Simulation summary

Y2Sc6AlInN10 (#6); SevenNet-0 (machine-learned potential); bulk modulus 194 GPa
Ag3Al4 (#139); PBEsol; D(E) averaged from about 0.4 eV below to about 0.4 eV above E_F 0.313 states/eV per atom
WMo2 (#63), (001) surface, 8.9 Å thick film; PBEsol; work function 4.79 eV
ordered Sn0.0625Ge0.0625Si0.875 (#8); TPSS (remark: doubtful: it includes the strain energy of another functional's geometry); ΔH_f 0.06 eV atom⁻¹